Simulation summary

- sapphire (alumina), nitrogen-fluorine pair (N<sub>O</sub>–F<sub>O</sub>), charge -1, spin 1/2, about C1 symmetry, nucleus: F with 3 Al at 1.75 to 2.10 Å, part of the defect, 2.41 Å from the atom with the most spin: HSE06 hybrid DFT (remark: this charge is never the stable one) spin-up minus spin-down electron count in the atom's Voronoi cell 0.147 electrons, PAW-sphere s spin population of the atom 0.017 electrons, p contribution to the site's PAW-sphere spin magnetisation 0.034 electrons
- cubic OsAl (Pm-3m, cubic), vacancy-mediated copper diffusion, on Os's site, paired with a vacancy of Os, rich limits set by the pure elements or spontaneous vacancies, ignoring other compounds: optB86b-vdW on r2SCAN geometries (remark: the same calculation in r2SCAN missed its lab check; an upper bound; diffusion in real samples may be far faster) E<sub>a</sub> for diffusion, equilibrium c<sub>v</sub>, Os-rich 4.08 eV, E<sub>a</sub> for diffusion, equilibrium c<sub>v</sub>, Al-rich 3.34 eV
- one adsorbed antimony atom on a dimerized Si(100)-(2×1) surface whose dimer atoms each carry a single hydrogen atom: rev-vdW-DF2 (remark: the same calculation in r2SCAN+rVV10 missed its lab check on barriers) hopping barrier along the easiest diffusion direction 1.800 eV, ΔE<sub>hop</sub>, second easiest direction 1.808 eV
- monoclinic arsenic triselenide (As<sub>2</sub>Se<sub>3</sub>) (C2/m, monoclinic), palladium on the arsenic site (Pd<sub>As</sub>), on the 4i site with 3 Se neighbours at a mean 2.47 Å, with the pure elements as reservoirs: rev-vdW-DF2 with HSE06 band edges (remark: not checked against measurements) defect formation energy at mid-gap 0.55 eV, thermodynamically stable charge state at E<sub>F</sub> = E<sub>VBM</sub> + E<sub>g</sub>/2 -1 e
- Ni2Al3 (P-3m1), dissolved Sn, rich limits set by the pure elements or spontaneous vacancies, ignoring other compounds: RPBE on r2SCAN geometries (remark: the same calculation in r2SCAN missed its lab check; this route is in doubt) activation energy for Ni-vacancy-mediated diffusion at equilibrium under Ni-rich conditions, referenced to the most stable site 6.35 eV, activation energy for Al-vacancy-mediated diffusion at equilibrium under Ni-rich conditions, referenced to the most stable site 2.38 eV, activation energy for Ni-vacancy-mediated diffusion at equilibrium under Al-rich conditions, referenced to the most stable site 2.39 eV, activation energy for Al-vacancy-mediated diffusion at equilibrium under Al-rich conditions, referenced to the most stable site 3.38 eV
- aluminum nitride (AlN), titanium-germanium pair (Ti<sub>Al</sub>–Ge<sub>Al</sub>), charge -1, spin 1/2, about Cs symmetry, nucleus: Al with 4 N at 1.86 to 1.90 Å, 3.32 Å from the atom with the most spin, mean of 2 alike: DD-PBE0 on HSE06 geometries (remark: the isotropic part lacks core polarization) ²⁷Al Fermi contact coupling A<sub>iso</sub> 15.3 MHz, b(²⁷Al) = (A<sub>∥</sub> − A<sub>iso</sub>)/2 1.20 MHz
- copper interstitial close to the amorphous HfO<sub>2</sub>/amorphous InGaZn<sub>4</sub>O<sub>7</sub> interface, 1.7 Å into the amorphous InGaZn4O7 from interface 2, bonded to 4 O at charge +3, bonded to 3 O + 2 Zn at charge +1: HISS (remark: one site in one model; shallow levels aren't counted; includes a wider rearrangement of the stack; the defect moves or rebonds away from this site; its depth differs with its charge) energetically favored charge state with the Fermi level at the top of the valence band of amorphous InGaZn<sub>4</sub>O<sub>7</sub> 3 e, q(E<sub>F</sub> = E<sub>CBM</sub>), a-InGaZn<sub>4</sub>O<sub>7</sub> 1 e
- amorphous La2Si2O7, reaction La-O + CH3OH → La-OCH3 + H-O of one molecule with one La-O bond, at one 2.64 Å bond picked as typical, with the attacked La bonded to 8 O, and the leaving O to 1 Si and 3 La at angles of 94°, 98° and 113° to the bond: transition-state theory on r2SCAN+rVV10 (remark: not checked against measurements; a learned potential made the glass; other bonds change too; the search is unsure in glasses with a metal; no tunnelling or back reaction) log10 of the reaction rate constant k in s⁻¹ at 400 °C, starting from the molecular precursor state beside the bond 4.9, log10(r/s⁻¹) for the per-bond rate r at 400 °C and an equilibrium gas pressure of 1 bar -11.1, log10 of the reaction rate constant k in s⁻¹ at 900 °C, starting from the molecular precursor state beside the bond 8.6, log10(r/s⁻¹) for the per-bond rate r at 900 °C and an equilibrium gas pressure of 1 bar -4.8
- gas-phase reaction Rh(C5H4CH3)(C6H8) + CH<sub>3</sub>CH<sub>2</sub>OH → Rh(CH<sub>3</sub>CH<sub>2</sub>O)(C6H8) + C5H5CH3, MeCpH: 1-methylcyclopentadiene, chd: 1,3-cyclohexadiene: ωB97X-D3(BJ) Rh-O bond length in the first product (bond formed by the reaction) 1.89 angstrom, Mayer bond order (MBO) of the newly formed Rh–O bond in the first product 0.70, Hirshfeld stockholder charge on the first product's rhodium atom 0.36 e, r(H–C) for the bond formed in the second product 1.11 angstrom, Mayer bond order of the new H-C bond in the second product 0.92
- amorphous phase of In-Ga-Zn-O with 2:1:2 cation stoichiometry, O atom (bonded to 1 In, 1 Ga and 1 Zn; 3.54 Å from the defect) at interstitial H (charge +1; as a hydroxyl; nearest metals In at 2.5 Å, In at 2.5 Å, In at 2.7 Å, Zn at 3.0 Å and In at 3.3 Å): LAK on r2SCAN geometries (remark: such values missed their lab check; a learned potential made the glass) ¹⁷O quadrupole coupling constant (C_Q) 4.02 MHz
- reaction Mo((CH3)3CN)2(N(CH3)2)2* → Mo(CH3C(CH2)(CH3)N)((CH3)3CN)(N(CH3)2)2* + H* on Si-terminated tetragonal MoSi2(112) precovered with 4.8 CH3 per nm², 1.65 nm² cell: harmonic transition-state theory on r2SCAN+rVV10//rev-vdW-DF2 (remark: the same calculation in rev-vdW-DF2 missed its lab check on clean surfaces' barriers; the surface itself rearranges; the layer rearranges into a higher form than its reference, and a lower one may exist; may be too fast, as any rise to the separated fragments isn't counted) log10(k<sub>1</sub>/s⁻¹), forward step, T = 200 °C -13.4, log10(k<sub>1</sub>/s⁻¹), forward step, T = 300 °C -9.8, log10(k<sub>1</sub>/s⁻¹), forward step, T = 400 °C -7.3, log10 of the reactive sticking coefficient at 300 °C, neglecting site blocking by the layer -23.3
- HZO (HfZrO<sub>4</sub>) (Pc, monoclinic), gallium-aluminum pair (Ga<sub>Hf</sub>–Al<sub>Zr</sub>), polar orthorhombic phase, Hf and Zr in alternate (001) planes, charge -1, spin 1/2, about C1 symmetry, nucleus: O with 1 Al at 1.95 Å and 1 Zr at 2.42 Å, with the most spin: HSE06 hybrid DFT (remark: this charge is never the stable one) p contribution to the site's PAW-sphere spin magnetisation 0.701 electrons
- trigonal diniobium nitride (Nb<sub>2</sub>N) (P-31m, trigonal), lithium on the niobium site (Li<sub>Nb</sub>), rich limits set by the pure elements or spontaneous vacancies, ignoring other compounds: RPBE on r2SCAN geometries (remark: not checked against measurements) heat of solution of bulk lithium at the Nb-rich limit 1.07 eV, heat of solution of bulk lithium at the N-rich limit -0.15 eV
- coherently strained Si<sub>0.5</sub>Ge<sub>0.5</sub> on (001) silicon, Ge atom (bonded to 4 Si at 2.38 to 2.40 Å; 3.9 Å from the defect's centre; 0.7 Å into the Si0.5Ge0.5 from the interface) at a Si vacancy (charge 0; 2.0 Å into the Si from the interface) in a stack: HSE06 hybrid DFT (remark: one small model of the interface) q<sub>IAO</sub>(Ge) in the ground state -0.09 e
- a shorted capacitor of polar (Pca21) Hf0.5Zr0.5O2 (001) between W(110) electrodes, 8 cation planes thick, ordered alloy, bcc W strained to fit the film, abrupt single-domain model, polarization counted from cubic fluorite, with Ti in place of the metal of the electrode's first plane at its top interface, polarized toward the top interface, at the interface that the polarization points toward: r2SCAN+rVV10 (remark: not checked against measurements; the film reconstructed here) areal density of contacts between hafnium in the film and titanium in the electrode 12.6 per nm², shortest Hf(film)–Ti(electrode) distance 3.01 angstrom, interatomic distance averaged over Hf(film)···Ti(electrode) contacts 3.22 angstrom
- wurtzite-type AlN with zinc substituted on 16.7% and hafnium on 16.7% of the cation sites, (0001) film at -3% biaxial strain, one quasi-random Al32Zn8Hf8N48 cell, uniform polarization reversal through the layered hexagonal structure: HSE06 on r2SCAN+rVV10 geometries (remark: not checked against measurements) barrier height for polarization switching 520.2 meV per formula unit